GaBiSe (R-3m) by rev-vdW-DF2 -> ΔHf -0.2 eV atom⁻¹
HfSn3S7Se (R3m), -2.4% biaxial strain in the (0001) plane, other dimensions held by MACE-MPA-0 (machine-learned potential) -> strain energy 8.989 meV/atom, average in-plane stress (tensile positive) -2.651 GPa
Ga5P3As2 (C2), +1.12% [010]/[001] shear strain by HSE06 -> mean nearest-neighbour distance 2.384 Å, shortest As nearest-neighbour distance 2.443 Å, first-shell As bond distance (max.) 2.458 Å
HgTl4P4Te (R3m) by GGA-PBEsol -> ΔHf 0.2 eV atom⁻¹
Li2GeI4 (I4/mmm) by BEEF-vdW -> conduction-band effective mass 0.19 m_0
Ag5Pd3Al (Imm2), -2.4% equibiaxial strain in (010) by EAM (force field) -> strain energy 11.31 meV/atom, average in-plane stress (tensile positive) -4.743 GPa
C16H10ZnN4O2 (P-1), at 3 GPa by r2SCAN+D3(BJ) -> first-shell C bond distance (max.) 1.429 Å, volumetric strain -11.45 %
lithium aluminium oxide (P6_3/mmc), under an applied pressure of 8 GPa by MS-B86bl -> reciprocal of the direction-averaged inverse hole effective mass 1.241 m_0